Calculated properties

formula; symmetry; theory; calculated direct gap E_g,dir [eV]
Hg₂Zn₃SSe₄; R3m, rhombohedral; HSE06; 0.949